DFT results

[r2SCAN] In-Ga-Zn oxide (amorphous, 3:1:1 metal atomic ratio), In atom (bonded to 6 O; 3.69 Å from the defect) at an O vacancy holding one H (charge -1; as H on metal; the missing O was bonded to 2 In and 1 Ga; nearest metals In at 2.0 Å, Ga at 2.2 Å, In at 2.3 Å, In at 3.4 Å and Ga at 3.6 Å) (remark: not checked against measurements; a learned potential made the glass; metals trap two of the electrons, and in HSE06 such forms are almost never as stable as charge +1; without the cell's charged background, about 0.2 eV higher per unit of positive charge; with the core hole its sign may differ): initial-state In 1s core-level binding energy shift relative to the In average in the defect-free film = -0.43 eV, initial-state In 1s core-level binding energy shift relative to the same atom in the defect-free structure = -0.11 eV